Within r²SCAN + harmonic transition-state theory, a carbon dangling bond (C on a top-layer Si site, with three C neighbors) near the interface between SiO2 and the polar faces of 4H-SiC (model 4) (0.9 Å into the 4H-SiC from interface 1, the Si face, (0001), of 4H-SiC against SiO2, total charge 0, reaction: C-Cl + H2O → C-OH + HCl) (remark: one path at one site in one model; an end point may not be fully relaxed; the path dips below its start; only H's modes are counted, with one too many at the saddle; no tunnelling; not checked against measurements) is found to have a k_f,H/k_f,D at 125 °C of 1.3 and a k_f,H/k_f,D at 400 °C of 1.2.

a Si dangling bond (two O neighbors and one Si neighbor) near the interface between SiO2 and Si0.75Ge0.25(110) pseudomorphically strained to Si (1.4 Å into the amorphous SiO2 from interface 1, total charge 0, reaction: Si-Cl + H2O → Si-OH + HCl) was studied in r²SCAN + harmonic transition-state theory (remark: one path at one site in one model; a higher saddle may be missing; only H's modes are counted, with one too many at the saddle; no tunnelling; not checked against measurements), where its k_f,H/k_f,D at 125 °C equals 1.0, its k_f,H/k_f,D at 400 °C equals 1.0, its KIE (k_H/k_D) of the reverse reaction at 125 °C equals 0.5 and its KIE (k_H/k_D) of the reverse reaction at 400 °C equals 0.7.

near-interfacial oxygen vacancy in the Al2O3/Al0.25Ga0.75N(0001) system (1.7 Å into the amorphous Al2O3 from interface 2, the N face, (000-1), of Al0.25Ga0.75N against Al2O3, total charge +1, reaction: H in the O vacancy → the vacancy + H on a nearby anion) was studied in r²SCAN + harmonic transition-state theory (remark: one path at one site in one model; a higher saddle may be missing; only H's modes are counted, with one too many at the saddle; no tunnelling; not checked against measurements), where its k_f,H/k_f,D at 125 °C equals 0.4 and its k_f,H/k_f,D at 400 °C equals 0.6.